Computed values

Within DFT (r2SCAN), S substituting for Ti at the (113) twin boundary in C54 TiSi2 (one solute atom per 0.72 nm², with a the shortest axis and c the longest) (remark: not checked against measurements; the solute relaxes over 1 Å off that site) is found to have a segregation energy at the most stable site, relative to a substitutional site in bulk TiSi2 (negative = favorable segregation) of -2.29 eV.